Simulation summary

Within HSE06, a (001)-oriented surface of Nb2WMo8 (C2/m) (13.6 Å film) is found to have a density of states within about 0.2 eV of the Fermi energy of 0.586 states/eV per atom.
Ni replacing Pd (Ni_Pd) (next to 4 Hf and 8 Pd) in ScHfPd6 (P4/mmm) (1 in 24) was studied in PBEsol, where its substitution energy equals 0.6 eV.
A neutral O interstitial in VIr7 (Fm-3m) (32-atom cell, Ir-rich) was studied in r2SCAN+D3(BJ) (remark: doubtful), where its formation energy E_f equals 0.7 eV.
Within HSE06+D3(BJ), Ta2Sn3Se10 (P-1) is found to have a density of states within about 0.4 eV of the Fermi energy of 0.173 states/eV per atom.